First-principles data

## OH-terminated a-SiO₂, 4.1 OH/nm², etch step (*O)2SiF2 + HF(g) + NH3(g) → (*O)SiF3 + *OH + NH3(g) (HF breaking the Si-O back bond, with NH3 as the proton's relay; once the site has reacted with 1 HF), one Si at the site coordinated before the step to F at 1.57 and 1.58 Å and O at 1.59 and 1.61 Å, 1.45 nm² simulation cell
RPBE//r²SCAN+rVV10 results
remark: not checked against measurements; one patch of a glass that a learned potential made; one site of one small amorphous model; the surface is metastable, as it has a lower form
total co-adsorption energy of the two molecules in the initial state, negative for binding: -1.10 eV
E_rxn, isolated reactants to isolated products: -0.44 eV
reaction energy from the separated reactants to the adsorbed products, before desorption: -0.67 eV
product desorption energy: 0.23 eV